r2SCAN+U run on Ag1 F6 Ni1 Zn1 (C2/c, #15), (10-2)-oriented surface, F-terminated, with 2 F, F, AgZnNi and 2 F beneath finished: outward displacement of the outermost F atoms relative to the slab centre = -1.38 Å
r2SCAN run on Heusler Co2FeGe (Fm-3m), (110) surface, ending in Co2FeGe over Co2FeGe finished: outward displacement of the outermost Co atoms relative to the slab centre = -0.09 Å, outward displacement of the outermost Fe atoms relative to the slab centre = -0.05 Å, outward displacement of the outermost Ge atoms relative to the slab centre = 0.11 Å
r2SCAN run on Hf2Cd (I4/mmm), (103) surface, ending in Hf2Cd over Hf2Cd finished: outward displacement of the outermost Hf atoms relative to the slab centre = -0.06 Å, outward displacement of the outermost Cd atoms relative to the slab centre = 0.10 Å
r2SCAN run on Ga2 Ir2 La1 (I4/mmm, #139), (101)-oriented surface, terminated by half a layer of La, with Ir beneath finished: outward displacement of the outermost La atoms relative to the slab centre = -0.27 Å
r2SCAN run on Ag2 Ca5 Ga1 (I4/mcm, #140), (101)-oriented surface, terminated by half a layer of Ca, with Ca and Ag beneath finished: outward displacement of the outermost Ca atoms relative to the slab centre = -0.15 Å
r2SCAN+U run on F4 Mn1 Na1 (P21/c, #14), (010)-oriented surface, F-terminated, with F and NaMn beneath finished: outward displacement of the outermost F atoms relative to the slab centre = 0.00 Å
r2SCAN run on Tl3B3S10 (P-1), (101) surface, ending in Tl over 2 Tl finished: outward displacement of the outermost Tl atoms relative to the slab centre = -0.17 Å
r2SCAN run on gamma-Sn3N4, (100)-oriented surface, terminated by half a layer of Sn, with 2 N beneath finished: outward displacement of the outermost Sn atoms relative to the slab centre = 0.11 Å
r2SCAN run on Ba1 F1 Ga1 O4 Sr2 (I4/mcm, #140), (101)-oriented surface, terminated by half a layer of O2F, with Sr beneath finished: outward displacement of the outermost F atoms relative to the slab centre = -0.18 Å, outward displacement of the outermost O atoms relative to the slab centre = -0.39 Å
r2SCAN run on Ge1 Si3 Ti2 (C2221, #20), (130)-oriented surface, Ge1 Si3 Ti2-terminated, with Ge1 Si3 Ti2 beneath finished: outward displacement of the outermost Si atoms relative to the slab centre = -0.10 Å, outward displacement of the outermost Ti atoms relative to the slab centre = -0.09 Å, outward displacement of the outermost Ge atoms relative to the slab centre = 0.06 Å
r2SCAN run on L12 ZrRh3 (Pm-3m), (110) surface, ending in half a plane of Rh over ZrRh finished: outward displacement of the outermost Rh atoms relative to the slab centre = -0.17 Å
r2SCAN run on B6 Ba2 Mg1 O12 (R-3, #148), (0001)-oriented surface, Ba-terminated, with B3O6 beneath finished: outward displacement of the outermost Ba atoms relative to the slab centre = -0.46 Å
r2SCAN+rVV10 run on Ca6 Se1 Te5 (C2/m, #12), (131)-oriented surface, Ca6 Se1 Te5-terminated, with Ca6 Se1 Te5 beneath finished: outward displacement of the outermost Ca atoms relative to the slab centre = -0.11 Å, outward displacement of the outermost Te atoms relative to the slab centre = 0.11 Å, outward displacement of the outermost Se atoms relative to the slab centre = -0.09 Å
r2SCAN+rVV10 run on MgPSe2S (C2/m), (001) surface, ending in 2 Se over S finished: outward displacement of the outermost Se atoms relative to the slab centre = 0.01 Å
r2SCAN run on C1 Sc2 (P-3m1, #164), (01-13)-oriented surface, Sc-terminated, with C beneath finished: outward displacement of the outermost Sc atoms relative to the slab centre = -0.12 Å
r2SCAN run on Ba1 Rh2 Si2 (P21/c, #14), (110)-oriented surface, Ba-terminated, with BaSi beneath finished: outward displacement of the outermost Ba atoms relative to the slab centre = 0.05 Å
r2SCAN run on Ge1 Hf1 V1 (I4/mmm, #139), (101)-oriented surface, terminated by half a layer of V, with Hf beneath finished: outward displacement of the outermost V atoms relative to the slab centre = -0.04 Å
r2SCAN+rVV10 run on C14H18O12S2Zn (P-1, #2), (021)-oriented surface, terminated by H (out of C2HO3), with H (out of 3 H), O, 3 H, 2 H (out of 3 H), C2O3 (out of C2HO3) and C2HO beneath finished: outward displacement of the outermost H atoms relative to the slab centre = -0.36 Å
r2SCAN run on Cu1 Si1 Y1 (P63/mmc, #194), (10-12)-oriented surface, CuSi-terminated, with 2 Y beneath finished: outward displacement of the outermost Cu atoms relative to the slab centre = -0.81 Å, outward displacement of the outermost Si atoms relative to the slab centre = -0.31 Å
r2SCAN+rVV10 run on Sb2Te2S (Pnma), (011) surface, ending in Te over Sb finished: outward displacement of the outermost Te atoms relative to the slab centre = -0.08 Å
r2SCAN+rVV10 run on FeS6F2 (P-1), (011) surface, ending in S over S and F finished: outward displacement of the outermost S atoms relative to the slab centre = -0.01 Å
r2SCAN run on Mn1 Si1 Zr1 (Pnma, #62), (100)-oriented surface, Zr-terminated, with Mn beneath finished: outward displacement of the outermost Zr atoms relative to the slab centre = -0.23 Å
r2SCAN run on CaNi4B (P6/mmm), (10-11) surface, ending in half a plane of Ca over Ni finished: outward displacement of the outermost Ca atoms relative to the slab centre = 0.15 Å
r2SCAN+rVV10 run on vacancy-ordered double perovskite Rb2PdBr6, (110)-oriented surface, terminated by 2 Br, with Rb2PdBr2 beneath finished: outward displacement of the outermost Br atoms relative to the slab centre = -0.05 Å
r2SCAN+U run on F1 Fe1 O4 S1 (C2/c, #15), (10-1)-oriented surface, O-terminated, with FeSO2F beneath finished: outward displacement of the outermost O atoms relative to the slab centre = 0.09 Å
r2SCAN run on As2 V1 (C2/m, #12), (001)-oriented surface, As-terminated, with V beneath finished: outward displacement of the outermost As atoms relative to the slab centre = -0.37 Å
r2SCAN run on Hf2 Sc3 Si4 (P41212, #92), (110)-oriented surface, terminated by half a layer of Sc, with 2 Si beneath finished: outward displacement of the outermost Sc atoms relative to the slab centre = -0.08 Å
r2SCAN run on La2 Mg1 S5 Zn1 (Cmc21, #36), (010)-oriented surface, S-terminated, with S beneath finished: outward displacement of the outermost S atoms relative to the slab centre = -0.10 Å
r2SCAN run on Ag2 F4 Pd1 (I4/mmm, #139), (101)-oriented surface, AgF2-terminated, with Pd beneath finished: outward displacement of the outermost F atoms relative to the slab centre = 0.01 Å, outward displacement of the outermost Ag atoms relative to the slab centre = -0.16 Å
r2SCAN run on Li3SrMnN3 (R-3), (0001) surface, ending in 3 Li over 3 N finished: outward displacement of the outermost Li atoms relative to the slab centre = -0.03 Å
r2SCAN run on Ba1 Ca4 Cu2 N4 (P4/ncc, #130), (110)-oriented surface, terminated by half a layer of Ba, with CuN2 beneath finished: outward displacement of the outermost Ba atoms relative to the slab centre = -0.08 Å
r2SCAN run on Al2 Ba1 Si2 (Cmcm, #63), (010)-oriented surface, Ba-terminated, with 2 Al beneath finished: outward displacement of the outermost Ba atoms relative to the slab centre = -0.15 Å